Simulation summary

formula	symmetry	method	cell volume per atom [Å³ per atom]
SrPdAuAs2	P4/nmm	r2SCAN+rVV10	20.6